First-principles data

Within DFT-HSE06, a neutral aluminum-on-yttrium antisite defect in rhombohedral YSc2AlN4 (space group R-3m, No. 166) (32-atom cell) is found to have a calculated widest DOS gap near the Fermi level EF of 1.389 eV and a calculated E_LUMO − E_HOMO of 1.389 eV.
Within HISS, the (11-20) face of trigonal Li2BaSrSb2 (space group P-3m1, No. 164) (9.7 Å film) is found to have a calculated E_gap of 1.69 eV.
Cs2RhF6 (space group P-3m1) was studied in DFT-HSE06, where its maximum local spin moment equals 0.806 μB.
Within r²SCAN+D3(BJ), an aluminum dopant on a titanium site in monoclinic BaSrTiSe4 (space group P21/m, No. 11) (1 in 4) is found to have a calculated widest DOS gap near the Fermi level EF of 1.706 eV and a calculated E_LUMO − E_HOMO of 0.000 eV.
The (100) face of tetragonal AgAl (space group P4/nmm, No. 129) (4.3 Å film) was studied in TASK (remark: doubtful), where its electronic density of states near the Fermi level (within about 0.2 eV) equals 0.283 states/eV per atom.
Within MS-B86bl, the (11-20) face of hexagonal MgLaAg2 (space group P63/mmc, No. 194) (9.6 Å film) is found to have an electronic density of states near the Fermi level (within about 0.2 eV) of 0.765 states/eV per atom.
Within DFT-r2SCAN, a 2D sheet of monoclinic Ti2VSn2S10 (space group C2/m, No. 12) (1 layer) is found to have a calculated E_gap of 0.30 eV.
Neutral oxygen at an interstitial site in monoclinic CaSb3 (space group C2/m, No. 12) (32-atom cell) was studied in MS-B86bl (remark: doubtful: the cells may differ in a second way, such as a distortion that only some of them made, so their differences needn't come from the stated change), where its electronic density of states near the Fermi level (within about 0.4 eV) equals 0.166 states/eV per atom.